{"formula": "NiPd2PtSi4", "sg": "#6", "case": "biaxially strained by -1.5% in the (001) plane", "xc": "PBE", "longest Ni–X distance (X = first-shell neighbor) [Å]": 2.469, "strain along the (001) plane normal [%]": 1.672}